## Nb3InO9 (102) surface (space group P2_1, No. 4)
PBEsol results
IP: 6.97 eV

## Zn2BaO3 (011) surface (space group Immm, No. 71)
r2SCAN+rVV10 results
IP: 3.31 eV

## MgSb2Te4 (0001) surface (space group R-3m, No. 166)
r2SCAN+rVV10 results
IP: 4.99 eV

## Ag2Sr5O8 (101) surface (space group I4/mmm, No. 139)
r²SCAN results
IP: 5.02 eV

## AlZnON (010) surface (space group Pmc2_1, No. 26)
r2SCAN+rVV10 results
IP: 5.78 eV

## pyrochlore In2Ge2O7 (110) surface
r²SCAN results
IP: 6.80 eV

## PbZn2SiN4 (space group Pmn21), (010) surface
r²SCAN results
IP: 5.45 eV

## SrSb4O11 (10-10) surface (space group P6_322, No. 182)
r²SCAN results
IP: 6.89 eV

## TmCoO3 (space group Pnma), (121) surface, no spin
r2SCAN+rVV10 results
remark: 4f levels left out
IP: 5.74 eV

## GaMo4Se8 (space group F-43m), (100) surface
r²SCAN results
IP: 5.21 eV

## Sr3SiO (100) surface (space group Pnma, No. 62)
r²SCAN results
IP: 1.85 eV

## Cd4Se3S (010) surface (space group Pmn2_1, No. 31)
r2SCAN+rVV10 results
IP: 5.98 eV